Task: estimate the DFT (PBEsol) result for HfTiO4 (I-4m2).
Answer: mean atomic volume 12.6 Å³/atom